Computed values

Formula	Space group	Method	Remark	Mixing energy relative to ScAl and NiAl in the Pm-3m structure [meV per atom]
ScNiAl2	P4/mmm	WC	doubtful: it includes the strain energy of another functional's geometry	129.1